## H interstitial in amorphous InGaZnO4 (cooling rate 3 K/ps), total charge -1, r(H–In)₁ = 1.89 Å, r(H–In)₂ = 2.04 Å, r(H···O) = 2.42 Å to the nearest O
r2SCAN meta-GGA results
remark: a learned potential made the glass; this method's wavenumbers just missed their lab check
top harmonic frequency among the H vibrations: 1290 cm⁻¹
Bader charge of H: -0.44 e

## amorphous Ga2O3 containing an H_i defect, Ga–H configuration (1.53 Å), 2.62 Å between H and the closest O, charge state q = -1
r2SCAN meta-GGA results
remark: a learned potential made the glass; this method's wavenumbers just missed their lab check
top harmonic frequency among the H vibrations: 2003 cm⁻¹
Bader charge of H: -0.37 e